HISS predicts that Al_Si–Si_N in beta-Si3N4 (3-fold Si-coordinated N site, mean distance 1.73 Å, total magnetic moment 0 μB for q = 0 and 1 μB for q = -1, metastable configuration for q = -1) (remark: one charge is never the lowest (negative U); the pair isn't bound at some charges) has an offset ΔQ of the potential energy curve minima for charge states 0 and -1 of 3.60 amu^½ Å and a largest shift in atomic position between the relaxed 0 and -1 charge states of 0.58 Å. HISS predicts that Al_Si–B_Si in Si (M_tot = 1 μ_B at q = -1, M_tot = 0 μ_B at q = -2) (remark: the pair isn't bound at some charges) has an offset ΔQ of the potential energy curve minima for charge states -1 and -2 of 1.13 amu^½ Å and a largest shift in atomic position between the relaxed -1 and -2 charge states of 0.12 Å.